DFT results

Task: estimate the PBEsol result for ordered Cd0.2Zn0.8S0.4Te0.6 (R3m) (biaxially strained by +1.6% in the (10-10) plane).
Answer: minimum optical phonon frequency ω_min at the Γ point (imaginary modes negative) 28.19 cm^-1

Task: estimate the GFN1-xTB (tight binding) result for zirconium trisulphide (P21/m) (uniaxial ε_[100] = +2%, ε⊥ = 0) (remark: doubtful: it relaxed to a cell whose proportions differ from the given one's by over 8%).
Answer: minimum optical phonon frequency ω_min at the Γ point (imaginary modes negative) 76.80 cm^-1

Q: What does HISS give for Ba2Mg3Al (R-3m)?
A: The minimum optical phonon frequency ω_min at the Γ point (imaginary modes negative) is 84.16 cm^-1.

Q: What does r2SCAN give for 4H-metallic silver (P63/mmc) (-1.2% uniaxial deformation along [11-20])?
A: The minimum optical phonon frequency ω_min at the Γ point (imaginary modes negative) is 47.79 cm^-1.

Task: estimate the r2SCAN result for CsRbAu2Te2Se4 (C2).
Answer: minimum optical phonon frequency ω_min at the Γ point (imaginary modes negative) 14.02 cm^-1, ε∞ (isotropic average) 6.477 and mean long-wavelength refractive index 2.545

Task: estimate the rVV10 result for Se2 Ta1 Te2 Zr1 (P3m1) (same cell size and shape as ZrPtSe2Te2).
Answer: minimum optical phonon frequency ω_min at the Γ point (imaginary modes negative) 37.18 cm^-1

Q: What does HSE06 give for open-framework Si (Si24) (Cmcm) (+3.38% shear strain between [010] and [001])?
A: The minimum optical phonon frequency ω_min at the Γ point (imaginary modes negative) is 61.23 cm^-1.

Q: What does r2SCAN give for cubic pyrochlore calcium pyrotantalate (-3% uniaxial deformation along [111])?
A: The minimum optical phonon frequency ω_min at the Γ point (imaginary modes negative) is 37.03 cm^-1, the ε∞ (isotropic average) is 4.495, the mean long-wavelength refractive index is 2.120 and the double refraction (ne − no) is -0.019.

Task: estimate the PBEsol result for In1 Na1 Se2 (R3m).
Answer: minimum optical phonon frequency ω_min at the Γ point (imaginary modes negative) 92.48 cm^-1, lattice thermal conductivity (κxx + κyy + κzz)/3 at 300 K 1.790 W/m-K, κ_lat ⊥ c at 300 K 2.198 W/m-K, κph ∥ c at 300 K 0.975 W/m-K and average lattice thermal conductivity of the isotopically pure crystal at 300 K 1.797 W/m-K

Task: estimate the MACE-MPA-0+D3(BJ) (machine-learned potential) result for Al2 B2 In1 N5 (Imm2) (uniaxial ε_[001] = +3%, ε⊥ = 0).
Answer: minimum optical phonon frequency ω_min at the Γ point (imaginary modes negative) 116.6 cm^-1

Task: estimate the r2SCAN result for ilmenite-type CoMnO3.
Answer: minimum optical phonon frequency ω_min at the Γ point (imaginary modes negative) 168.7 cm^-1

Task: estimate the GFN1-xTB (tight binding) result for B20 cobalt monosilicide (-1.5% uniaxial deformation along [111]).
Answer: minimum optical phonon frequency ω_min at the Γ point (imaginary modes negative) 165.5 cm^-1

Q: What does LDA give for Ag2 Hf1 Mg1 (Fm-3m)?
A: The minimum optical phonon frequency ω_min at the Γ point (imaginary modes negative) is 101.6 cm^-1.

Q: What does EAM (force field) give for Al2 Zr5 (C2/m) (under 6 GPa pressure)?
A: The minimum optical phonon frequency ω_min at the Γ point (imaginary modes negative) is 80.01 cm^-1.

Q: What does r2SCAN give for Y3Sc2AlN6 (Cmmm)?
A: The minimum optical phonon frequency ω_min at the Γ point (imaginary modes negative) is -305.5 cm^-1.

Q: What does PET-MAD-S 1.6 (machine-learned potential) give for Hf1 N1 Zr2 (Immm)?
A: The minimum optical phonon frequency ω_min at the Γ point (imaginary modes negative) is 128.5 cm^-1.

Q: What does HSE06 give for manganese diboride (P63/mmc) (same cell size and shape as WB2)?
A: The minimum optical phonon frequency ω_min at the Γ point (imaginary modes negative) is 108.1 cm^-1.

Task: estimate the PBEsol result for Al5P3Sb2 (R3m) (on the lattice of Ga5P3Sb2).
Answer: minimum optical phonon frequency ω_min at the Γ point (imaginary modes negative) 37.10 cm^-1

Q: What does r2SCAN give for Ag1 In1 S4 Sn1 (I-4)?
A: The minimum optical phonon frequency ω_min at the Γ point (imaginary modes negative) is 50.00 cm^-1, the lattice thermal conductivity (κxx + κyy + κzz)/3 at 300 K is 2.289 W/m-K, the κ_lat ⊥ c at 300 K is 2.234 W/m-K, the κph ∥ c at 300 K is 2.399 W/m-K and the average lattice thermal conductivity of the isotopically pure crystal at 300 K is 2.300 W/m-K.

Q: What does PBEsol give for L12-ordered Fe3Pt (+3% biaxial strain in (111), no Poisson relaxation)?
A: The minimum optical phonon frequency ω_min at the Γ point (imaginary modes negative) is 121.5 cm^-1.

Q: What does MACE-MPA-0 (machine-learned potential) give for La6 Lu1 O2 Sc1 (Fm-3m) (biaxially strained by -0.5% in the (001) plane)?
A: The minimum optical phonon frequency ω_min at the Γ point (imaginary modes negative) is -28.12 cm^-1.

Q: What does r2SCAN+D4 give for F1 Na3 Te1 (Pm-3m) (under 6 GPa pressure)?
A: The minimum optical phonon frequency ω_min at the Γ point (imaginary modes negative) is 143.0 cm^-1, the ε∞ (isotropic average) is 3.719, the mean long-wavelength refractive index is 1.929 and the double refraction (ne − no) is 0.000.

Task: estimate the r2SCAN result for delafossite YCuO2 (R-3m) (biaxially strained by -1% in the (11-20) plane).
Answer: minimum optical phonon frequency ω_min at the Γ point (imaginary modes negative) 125.3 cm^-1, ε∞ (isotropic average) 4.665 and mean long-wavelength refractive index 2.160

Q: What does PBEsol give for carborundum (Imm2) (under 8 GPa pressure)?
A: The minimum optical phonon frequency ω_min at the Γ point (imaginary modes negative) is 299.2 cm^-1.